How well do first-principles methods describe Nb15MoO40F (C2)?

Density
- experiment: 4.52 g/cm³ (X-ray density, X-ray diffraction)
- experiment: 4.48 g/cm³ (directly measured)
- calculated, r2SCAN: 4.49 g/cm³